Q: What does r2SCAN on r2SCAN+rVV10 geometries give for the adsorbed product of the step O-H* + (O)2WF4* → (O)3WF3* + HF (earlier: WF6 binds at O-H and loses F as HF, then the grafted group loses F as HF to another O-H) on a-SiO2 (4.1 OH/nm²) (adsorbate coverage of 0.69 per nm²) (remark: one small patch, and a learned potential made the glass; the surface is metastable, as it has a lower form; the product may have lower forms)?
A: The adsorbate-induced vacuum level shift relative to the adsorbate-free surface is 0.37 eV.

Task: estimate the r2SCAN on r2SCAN+rVV10 geometries result for intact adsorbed HfCl4 on bare MgO (100) substrate (adsorbate coverage of 0.71 per nm²) (remark: a bond of the surface opens).
Answer: adsorbate-induced vacuum level shift relative to the adsorbate-free surface 0.91 eV

Q: What does r2SCAN on r2SCAN+rVV10 geometries give for reacted Cl2 (split into Cl (on Zn) and Cl (on O and Zn)) on bare amorphous InGaZnO4 (coverage 0.86 per nm²) (remark: one small patch, and a learned potential made the glass; other products may be lower)?
A: The adsorbate-induced vacuum level shift relative to the adsorbate-free surface is 0.24 eV.

Q: What does r2SCAN on r2SCAN+rVV10 geometries give for the adsorbed product of the step O-HfBr3* + H2O → O-HfBr2(OH)* + HBr (earlier: HfBr4 binds at O-H and loses Br as HBr) on OH-terminated m-HfO2(-111) (terminal OH: 2.3 nm⁻², bridging OH: 2.3 nm⁻²) (adsorbate coverage of 0.76 per nm²) (remark: the product may have lower forms)?
A: The adsorbate-induced vacuum level shift relative to the adsorbate-free surface is 0.08 eV.

Task: estimate the r2SCAN on r2SCAN+rVV10 geometries result for reacted benzaldehyde (turned into C7H7O (with H from the slab, on Si)) on Si(100)-(2×1), with one H on each dimer atom (coverage 0.85 per nm²) (remark: other products may be lower).
Answer: adsorbate-induced vacuum level shift relative to the adsorbate-free surface -0.13 eV

Q: What does r2SCAN on r2SCAN+rVV10 geometries give for reacted SiCl4 (split into Cl3Si (on Al and O) and Cl (on Al)) on bare α-Al2O3(0001) (coverage 0.73 per nm²) (remark: other products may be lower)?
A: The adsorbate-induced vacuum level shift relative to the adsorbate-free surface is 0.77 eV.

Q: What does r2SCAN on r2SCAN+rVV10 geometries give for intact adsorbed HfF4 on β-Si3N4(0001) (6.0 NH2/nm², 6.0 NH/nm²) (adsorbate coverage of 0.67 per nm²)?
A: The adsorbate-induced vacuum level shift relative to the adsorbate-free surface is 1.08 eV.

Task: estimate the r2SCAN on r2SCAN+rVV10 geometries result for reacted H2O2 (split into O (on Si), OH (on Si) and H2O (with OH from the slab, with no bond to the surface)) on Si0.5Ge0.5(100), with OH on each dimer's Si and H on its Ge, on alternate sides of the row (coverage 0.82 per nm²) (remark: one random arrangement of the alloy; other products may be lower).
Answer: adsorbate-induced vacuum level shift relative to the adsorbate-free surface 0.32 eV

Q: What does r2SCAN on r2SCAN+rVV10 geometries give for intact adsorbed SiMe3(NMe2) on hydroxylated anatase TiO2(001) at a terminal OH coverage of 4.7 nm⁻² (adsorbate coverage of 0.78 per nm²) (remark: the real surface's full reconstruction is left out; at best metastable, as a reacted form is lower)?
A: The adsorbate-induced vacuum level shift relative to the adsorbate-free surface is -0.68 eV.

Task: estimate the r2SCAN on r2SCAN+rVV10 geometries result for reacted SiMe3(NMe2) (split into C4H12NSi (on Al and N) and CH3 (on Al)) on bare AlN (10-10) substrate (adsorbate coverage of 1.08 per nm²) (remark: other products may be lower).
Answer: adsorbate-induced vacuum level shift relative to the adsorbate-free surface -0.80 eV

Task: estimate the r2SCAN on r2SCAN+rVV10 geometries result for the adsorbed product of the step MoO2Cl2 → MoO2Cl* + Cl* on pristine rutile SnO2(110) (adsorbate coverage of 0.78 per nm²) (remark: the product may have lower forms).
Answer: adsorbate-induced vacuum level shift relative to the adsorbate-free surface 0.22 eV

Q: What does r2SCAN on r2SCAN+rVV10 geometries give for reacted SiHCl3 (split into Cl2HSi (on O and Zr) and Cl (on Zr)) on bare monoclinic ZrO2(-111) (coverage 0.75 per nm²) (remark: other products may be lower)?
A: The adsorbate-induced vacuum level shift relative to the adsorbate-free surface is 0.01 eV.